Simulation summary

Ga2Te3 (gallium(III) telluride) [R-3m, #166]
functional: LDA (VWN)
density of states within about 0.2 eV of the Fermi level: 0.366 states/eV per atom

Pb2TiSnO6 [Fm-3m, #225]
functional: AM05
computed smallest direct gap: 2.488 eV